When demicheleite-(I) (BiSI) is calculated with r2SCAN, the electronic contribution to the dielectric constant from r2SCAN is 8.97.
We ran r2SCAN on Sr3Ga2P4 in C2/c and found that its electronic contribution to the dielectric constant from r2SCAN is 8.20.
When orthorhombic Rb2AgAs in Cmcm is calculated with r2SCAN, the electronic contribution to the dielectric constant from r2SCAN is 5.96.
When monoclinic LaSbOSe2 in P2/c is calculated with r2SCAN, the electronic contribution to the dielectric constant from r2SCAN is 9.19.
When BaSi(BO3)2 in R-3 is calculated with r2SCAN, the electronic contribution to the dielectric constant from r2SCAN is 2.99.
When LiBiTe2 in R-3m is calculated with r2SCAN, the electronic contribution to the dielectric constant from r2SCAN is 14.85.
When BaCeO3 in Pm-3m is calculated with r2SCAN, the electronic contribution to the dielectric constant from r2SCAN is 4.85.
We ran r2SCAN on hexagonal Tl2SiCl6 in P6_3mc and found that its electronic contribution to the dielectric constant from r2SCAN is 3.80.
When orthorhombic LiSiBO4 in C222_1 is calculated with r2SCAN, the electronic contribution to the dielectric constant from r2SCAN is 2.60.
We ran r2SCAN on BaCu2S2 in Pnma and found that its electronic contribution to the dielectric constant from r2SCAN is 7.96.
When tetragonal SrAuF in P4/nmm is calculated with r2SCAN, the electronic contribution to the dielectric constant from r2SCAN is 9.80.
When monoclinic Sr2(HSO4)2(SO4) in C2/c is calculated with r2SCAN, the electronic contribution to the dielectric constant from r2SCAN is 2.55.
When rhombohedral ScI3 in R-3 is calculated with r2SCAN, the electronic contribution to the dielectric constant from r2SCAN is 4.78.
When La2PoI4 in C2/m is calculated with r2SCAN, the electronic contribution to the dielectric constant from r2SCAN is 6.28.
When tetragonal ZnGa2GeAs4 in I-4 is calculated with r2SCAN, the electronic contribution to the dielectric constant from r2SCAN is 13.05.
When tetragonal CsZn4P3 in P4/mmm is calculated with r2SCAN, the electronic contribution to the dielectric constant from r2SCAN is 8.59.
We ran r2SCAN on SrBeSiO4 in P63 and found that its electronic contribution to the dielectric constant from r2SCAN is 2.80.
We ran r2SCAN on Hg2InGa3Te8 in P-4 and found that its electronic contribution to the dielectric constant from r2SCAN is 10.01.
We ran r2SCAN on orthorhombic Rb2O2 in Immm and found that its electronic contribution to the dielectric constant from r2SCAN is 2.57.
When monoclinic ordered ZrBr1.5Cl0.5 in Pm is calculated with r2SCAN, the electronic contribution to the dielectric constant from r2SCAN is 10.14.
We ran r2SCAN on hexagonal Cs2PbF6 in P6_3mc and found that its electronic contribution to the dielectric constant from r2SCAN is 2.26.
We ran r2SCAN on orthorhombic ZnInPS in I2_12_12_1 and found that its electronic contribution to the dielectric constant from r2SCAN is 7.54.
We ran r2SCAN on cubic ordered Mg0.5Cd0.5S in F-43m and found that its electronic contribution to the dielectric constant from r2SCAN is 4.54.
We ran r2SCAN on monoclinic ScAl(OH)6 in Pc and found that its electronic contribution to the dielectric constant from r2SCAN is 2.72.